Calculated properties

## a Si dangling bond (backed by two Si and one O) near the interface of HfO2/SiO2 on Si(001), 0.6 Å into the Si from interface 1, the upper (001) face of Si against SiO2, total charge 0, reaction: Si• + H2O → Si-OH + H
HISS results
remark: one path at one site in one model; the released atom ends up bonded, not free; an end point may not be fully relaxed; the path dips below its end; not checked against measurements
energy of the final state with respect to the neutral dangling bond plus free H2O: -0.06 eV